Calculated properties

With PBEsol with Hubbard-I f levels, we obtain for Ca2YbIn2H2 (I4/mmm) a calculated Hubbard-I band gap, where it vanishes or is determined by a 4f level of 0.0 eV.